Computed values

Al3GaN4 in P-43m was studied in GGA-PBEsol, where its static dielectric constant equals 8.9.
Within CHGNet 0.3.0 (machine-learned potential), Ni3Si in Pm-3m is found to have a bulk modulus of 217 GPa.
InMnO3 in P63/mmc (spins alternating (0001) planes) was studied in r²SCAN, where its magnetic moment equals 0.00 μB/atom.
A two-dimensional (2D) nanosheet of BiAsSeTe2 was studied in GGA-PBEsol, where its ionization potential equals 5.02 eV.
Within PBE+U, GaCo3NdEu2 in Cmcm is found to have a formation energy of -0.09 eV/atom.
Within GGA-PBEsol, TiSnPb2O6 in P4mm is found to have a density of 8.541 g/cm³, a mean distance to the nearest neighbour of 2.047 Å, a lattice constant a of 5.615 Å, a lattice constant c of 4.175 Å and a shortest distance from Pb to another atom of 2.534 Å.
MoSeS in C2/m (+2% isotropic strain within the (100) plane) was studied in HSE06@PBE, where its theoretical smallest direct gap equals 1.870 eV.
NiScAs in F-43m was studied in MACE-MPA-0 (machine-learned potential), where its longitudinal speed of sound in a polycrystal equals 6.123 km/s, its transverse speed of sound in a polycrystal equals 3.365 km/s and its elastic Debye temperature equals 439.2 K.